DFT results

At the PBE level, a Li$_{i}^{×}$ center in Al3 N2 P1 in P3m1 (24-site supercell, all Δμ = 0 relative to the elemental phases) shows a defect formation energy of 0.51 eV.